Calculated properties

An I atom (in I3Ti; bonded to Ti) of reacted TiI4 (split into I3Ti (on O and Zr) and I (on Zr)) on bare monoclinic ZrO2(-111) (coverage 0.75 per nm²) was studied in PBEsol ΔSCF on r²SCAN+rVV10 geometries (remark: its lab check passed, but had no case like this; other products may be lower), where its core-level I 3d5/2 binding energy (from the vacuum level of the adsorbate-free surface, calibrated to one measured line) equals 624.00 eV.